First-principles data

HfCl4 on clean Cu(100) (coverage 0.99 per nm², intact) was studied in vdW-DF2, where its closest bonding distance of adsorbate Hf to surface Cu equals 2.58 Å.